First-principles data

We ran r2SCAN+rVV10 on a slab of GaN(0001) passivated with OH on ¾ of its uppermost Ga atoms and H<sub>2</sub>O on the remaining ¼, after one-for-one replacement of OH by Br to a coverage of 8.6 Br/nm² (in-plane supercell area: 1.05 nm2) (remark: a rebuilt layer, which a real surface needn't reach; from a provisional projection; the polar slab has an unscreened field; the starting surface has a lower form) and found that its mean ICOHP of the intact Ga–N back bonds before modification, for surface Ga bonded to 1 Br of the added atoms is -5.74 eV and its mean ICOHP of remaining gallium–nitrogen back bonds after the modification at surface Ga attached to 1 added Br is -5.66 eV.